DFT results

Calculations on monoclinic Cd$_4$Zn$_2$SeS$_3$Te$_2$ (space group C2, monoclinic) (-4.5% (001) biaxial strain, out-of-plane dimension fixed) with HSE06 hybrid DFT (remark: without LO-TO splitting) yield a highest zone-center phonon frequency of 325 cm-1.

Calculations on Ti3AuN2 (space group P63/mmc) with DFT (PBEsol) yield an elastic constant C33 of 336.4 GPa, an elastic constant C44 of 84.67 GPa, a Poisson's ratio (Hill average) of 0.309, a longitudinal speed of sound in a polycrystal of 6.303 km/s, a transverse speed of sound in a polycrystal of 3.314 km/s and an elastic Debye temperature of 484.2 K.

Calculations on tetragonal Ba$_2$Fe$_2$OS$_2$F$_2$ (space group I4/mmm, tetragonal) with r²SCAN+SOC yield a net magnetic moment of 0.9 μB/atom.

With PBEsol+SOC, we obtain for Mg4MnSe2Te3 (space group Imm2) (remark: not the ground state) a net magnetic moment of 0.5 μB/atom.

With HSE06 hybrid DFT, we obtain for B1 yttrium(III) nitride (biaxial ε$_∥$ = +0.5%, (001) plane) a lowest optical phonon at the zone centre (negative if imaginary) of 186.9 cm⁻¹.

With r2SCAN meta-GGA, we obtain for tetragonal CaCuSi$_3$ (space group I4mm, tetragonal) a resistivity from phonons at 300 K (in the basal plane) of 10.85 μΩ cm, a resistivity from phonons at 300 K (along c) of 44.72 μΩ cm, an electron-phonon coupling constant λ of 0.409 and an electrons' mean free path at 300 K of 12.92 nm.

Calculations on monoclinic K$_2$TiCl$_2$I$_4$ (space group C2/m, monoclinic) with r2SCAN meta-GGA yield a formation energy of -1.6 eV/atom.

With DFT (PBEsol), we obtain for orthorhombic NbZrW (space group Imma, orthorhombic) (remark: without LO-TO splitting) a highest zone-center phonon frequency of 327 cm-1.